Computed values

- ZrSSe (No. 12), two-dimensional structure, layer number N = 1: PBE+D3(BJ) IP 5.8 eV